{"formula": "free-standing (110)-cut membrane of rutile-structured GeO2 (P42/mnm) comprising 6 cationic layers", "case": "uncovered surfaces, 2×1 periodic cell", "xc": "one-shot HSE06 on r²SCAN+rVV10 orbitals and geometries", "remark": "not checked against measurements", "surface energy (mean of both faces) [J/m²]": 1.0, "energy relative to the bulk rutile (P42/mnm) phase [meV per cation]": 195.4}
{"formula": "isolated slab with 6 metal-atom layers built from bulk antipolar Pbca HfO2 in the (010) orientation", "case": "indexing cell 10.0 Å × 5.2 Å × 5.0 Å, O-to-NH substitution density of 2 per 50 Å² per side", "xc": "r²SCAN on r²SCAN+rVV10 geometries", "remark": "not checked against measurements", "surface energy (mean of both faces, relative to the crystal and free NH3 and H2O at 0 K) [J/m²]": 2.5, "energy relative to the bulk monoclinic (P21/c) phase and free NH3 and H2O at 0 K [meV per cation]": 706.3, "energy of the crystal that it was cut from relative to the bulk monoclinic (P21/c) phase [meV per cation]": 44.1}
{"formula": "a free-standing (100) film of 6 cation layers cut from antipolar orthorhombic (Pbca) Hf0.5Zr0.5O2", "case": "indexed on a 10.0 × 5.2 × 5.1 Å cell, Hf and Zr in alternate planes, with 2 NH3 taken up on each face per 27 Å² cell", "xc": "LDA on r²SCAN+rVV10 geometries", "remark": "not checked against measurements", "surface energy (mean of both faces, relative to the crystal and free NH3 at 0 K) [J/m²]": 0.1, "energy relative to the bulk monoclinic (P21/c) phase and free NH3 at 0 K [meV per cation]": 43.0, "energy of the crystal that it was cut from relative to the bulk monoclinic (P21/c) phase [meV per cation]": 26.8}
{"formula": "a free-standing (010) film of 10 cation layers cut from β (C2/m) Ga2O3", "case": "indexed on a 12.2 × 3.0 × 5.8 Å cell, with 2 × (O replaced by 2 Cl) on each face per 69 Å² cell", "xc": "LDA on r²SCAN+rVV10 geometries", "remark": "not checked against measurements", "surface energy (mean of both faces, relative to the crystal and free HCl and H2O at 0 K) [J/m²]": 0.7, "energy relative to the bulk β (C2/m) phase and free HCl and H2O at 0 K [meV per cation]": 141.9, "energy change from the bare film (per O replaced by 2 Cl, taking up HCl and giving off H2O, negative if favorable) [eV]": -2.072, "magnitude of the difference between its faces' vacuum levels [eV]": 0.00}
{"formula": "Co(4-1-30) surface", "sg": "No. 194", "case": "unreconstructed stepped surface, (10-10) terraces with closely spaced top two planes, PBEsol minimum-energy edge termination with 7-fold coordinated Co as its least coordinated atom", "experiment": "Co (phase not stated): mean surface energy 2.282 J/m² (high temperature, printed temperature unit doubtful)", "xc": "PBEsol", "remark": "not checked against measurements", "surface energy [J/m²]": 2.9}
{"formula": "isolated GaN(0001) slab of 10 cation planes built from the P6_3mc wurtzite phase", "case": "2 × 2 in-plane supercell, 1 N³⁻ added at the face P points toward and 1 removed at the opposite face, per 35 Å²", "xc": "LDA on r²SCAN+rVV10 geometries", "remark": "not checked against measurements; unsure, as the film's gap is nearly or fully closed in r2SCAN+rVV10", "surface energy (mean of both faces) [J/m²]": 2.8, "energy relative to the bulk wurtzite (P63mc) phase [meV per cation]": 311.5, "energy change from the bare film (per pair of charges put on the faces, negative if favorable) [eV]": -1.919, "vacuum level at the polarization's positive face minus that at its negative face [eV]": -1.20}